DFT results

Q: What does hybrid DFT (HSE06) give for the chlorine-on-oxygen substitutional defect in amorphous indium-gallium-zinc oxide (In:Ga:Zn molar ratio of 5:1:3) (remark: a learned potential made the glass; not checked against measurements; the sites that gave a value needn't be typical; some of the neutral vacancies are shallow in r2SCAN, and may ionise in a larger cell)?
A: The standard deviation over sites of the Fermi level, counted upwards from the conduction band minimum, at which the ion takes two electrons and parts into a neutral O vacancy and a distant ion (charge +1) is 0.39 eV.